When (CH₃)₂NNH₂* dissociation into N(CH₃)₂* and NH₂* on Ru(0001) is calculated with r2SCAN+rVV10//rev-vdW-DF2 (remark: not checked against measurements), the ΔE_r (each adsorbed species calculated separately) is -1.55 eV. We ran optB88-vdW//r2SCAN+rVV10 on an inhibitor layer of ethanol (bound by EtOH + OH* → C2H5O* + H2O) on a-WO₃ with 4.1 OH/nm² (W native oxide model) (slab cell with a surface area of 1.46 nm²) (remark: r2SCAN+rVV10 missed its lab check on layers' densities and losses; another form might fill its gaps; one patch of a glass that a learned potential made; this layer may not form) and found that its full-layer coverage, until sites run out or further molecules gain over 0.5 eV less than the first is 3.4 molecules per nm². We ran r2SCAN+rVV10 on the reaction Si-C + H2O → Si-OH + H-C of one molecule with one Si-C bond in hydrogenated amorphous silicon carbonitride (SiCN:H) with 39% H (modelled as Si36N22C28H54) (at one 1.9 Å bond picked as typical, with the attacked Si bonded to 1 N and 3 C, and the leaving C to 1 H and 3 Si at angles of 104°, 110° and 121° to the bond, at the transition state) (remark: the glass is a bond-switching model) and found that its ν_imag (rest of the glass frozen) is 545 cm⁻¹, its distance between the attacked Si and the leaving C is 2.25 Å, its Si(attacked)–O(molecule) distance is 1.81 Å, its distance between the attacking molecule's oxygen and the transferring hydrogen is 1.48 Å and its distance d(C–H) between the leaving and transferred atoms is 1.22 Å. When the AbA CaC AcA CbC stacking polytype of 4-layer MoSe₂ (stacking sequence read from the bottom up, capital letters denote anions) is calculated with LDA (remark: not checked against measurements), the valence-band maximum (VBM) vs. vacuum above the slab is -5.252 eV and the CB edge position vs. top vacuum level is -4.404 eV. When an O atom (bonded to 2 In and 1 Ga at 1.81 to 2.21 Å) in low-density amorphous InGaZnO₄ (4.75 g/cm³) (non-defective cell, melt-quench realization 1) is calculated with r2SCAN with semicore states (remark: such values missed their lab check; a learned potential made the glass; the sign means little, as η is near 1), the electric quadrupole coupling constant C_Q of the O-17 nucleus is -5.66 MHz. We ran r2SCAN+rVV10 on an In atom (bonded to 3 Cl, and to O of the surface) of intact adsorbed InCl3 on OH-terminated amorphous SiO₂ (4.1 OH nm⁻²) (θ = 0.69 nm⁻²) (remark: one small patch, and a learned potential made the glass; the surface is metastable, as it has a lower form) and found that its In-Cl bond length (min) is 2.30 Å, its longest In–Cl bond length is 2.38 Å, its d(In–O_surf) is 2.19 Å and its perpendicular height above the outermost heavy atom of the adsorbate-free substrate is 1.1 Å. When a Br atom (in Br3Si; bonded to Si, and to Ni of the surface) of reacted SiBr4 (split into Br3Si (on Ni and Si) and Br (on Si)) on bare NiSi(010), in the setting Pnma, whose b is the shortest axis (coverage 0.89 per nm²) is calculated with PBEsol ΔSCF on r2SCAN+rVV10 geometries (remark: not checked against measurements; the thin slab distorts; the surface is metastable, as it has a lower form; other products may be lower), the Br 3d5/2 binding energy plus the adsorbate-free surface's work function minus the 3d5/2 binding energy of Br bonded to Si in gaseous SiBr₄ is -2.11 eV. We ran optB88-vdW//rev-vdW-DF2 on TiI₄(g) + 4 SiH₂Cl₂(g) → TiSi₂(s) + 2 SiCl₂(g) + 4 HCl(g) + 4 HI(g) (remark: this method missed its lab check, putting depositions too far uphill) and found that its electronic contribution to the reaction energy is 9.13 eV, its free energy change of the reaction at 200 °C, 1 bar of each gas is 5.68 eV, its free energy change of the reaction at 300 °C, 1 bar of each gas is 5.03 eV and its free energy change of the reaction at 400 °C, 1 bar of each gas is 4.38 eV. When a Ge dangling bond (backed by two Si and one Ge) near the interface of SiO2 on relaxed Si0.25Ge0.75(001) (1.4 Å into the Si0.25Ge0.75 from interface 1) is calculated with HSE06 (remark: one site in one model), the M_tot (spin) for charge state 0 is 1 μ_B, the shortest bond length of the Ge atom, to Si, charge state 0 is 2.375 Å, the Q(Ge) from IAO analysis, charge state 0 is -0.05 e and the maximum on-site spin moment from Hirshfeld partitioning, on Ge, charge state 0 is 0.53 μ_B. When the (213̄3)-twin boundary in WC-prototype MoP is calculated with r2SCAN, the radius of the largest sphere that contains no nucleus is 2.21 Å. We ran PBE0-D3(BJ)//ωB97X-D3(BJ) on the gas-phase EI fragmentation TaCl₄Br + e⁻ → [TaCl₄]⁺ + Br + 2e⁻ (remark: not checked against measurements) and found that its thermochemical threshold at 0 K is 10.11 eV. We ran r2SCAN on the complex formed by substitutional silicon on the hafnium site and interstitial oxygen (Si(Hf)–Oᵢ) in HfZrO₄ (HZO) (space group No. 7) (polar o-phase, Hf/Zr on alternating (001) planes, q = -2, at sites O (2 Hf at 2.04–2.13 Å, 1 Zr at 2.17 Å) and O (2 Zr at 2.03–2.16 Å, 1 Hf at 2.13 Å)) (remark: such values missed their lab check) and found that its O 1s initial-state CLS (binding-energy scale, perfect-crystal reference) of one atom at a distance of 2.7 Å from the defect centre is -0.07 eV, its O 1s initial-state CLS (binding-energy scale, perfect-crystal reference) of one atom at a distance of 3.4 Å from the defect centre is -0.49 eV, its O 1s initial-state CLS (binding-energy scale, perfect-crystal reference) of one atom at a distance of 4.0 Å from the defect centre is -0.78 eV, its initial-state O 1s core-level binding-energy shift relative to the perfect crystal (single atom 4.1 Å from the defect center, lower value of the 2 inequivalent sites at that distance) is -0.54 eV, its initial-state O 1s core-level shift (CLS, binding-energy scale) from pristine bulk for one atom in the shell 4.1 Å from the defect center, higher in value of the shell's 2 site classes is -0.46 eV and its O 1s initial-state CLS (binding-energy scale, perfect-crystal reference) of one atom at a distance of 4.7 Å from the defect centre is -0.35 eV. We ran PBE0-D3(BJ)//ωB97X-D3(BJ) on the reaction GeF₄(thf)(g) + e⁻ → GeF₄⁻(g) + THF(g) (thf: tetrahydrofuran) (remark: not checked against measurements) and found that its thermochemical threshold at 0 K is -0.96 eV. We ran r2SCAN on Au2Pb (space group Fd-3m) (r2SCAN structure) and found that its ⟨v_F⟩ is 6.00 ×10⁵ m/s. When the reaction O-[C4H12NSi]* + HfCp2Cl2 → O-Hf(C5H5)2Cl* + [C4H12NSi]Cl (HfCp2Cl2 = dichlorobis(cyclopentadienyl)hafnium) at a full inhibitor layer of bis(dimethylamino)dimethylsilane (bound by SiMe2(NMe2)2 + H* → SiC4H12N* + C2H7N; 1.7 per nm²), less one molecule per cell, on amorphous HfO₂ surface with an OH density of 6.7 nm⁻² (slab cell with a surface area of 1.19 nm²) is calculated with optB88-vdW//r2SCAN+rVV10 (remark: not checked against measurements; one patch of a glass that a learned potential made), the reaction energy to the adsorbed products, relative to the separated reactants is 0.59 eV and the overall energy change of reaction from isolated reactants to isolated products is 0.70 eV. We ran PBE0-D3(BJ)//ωB97X-D3(BJ) on gas-phase negative ion formation via e⁻ + SbO(OH)₂ → Sb(OH)₂ + O⁻ (remark: not checked against measurements) and found that its thermochemical threshold at 0 K is 1.85 eV.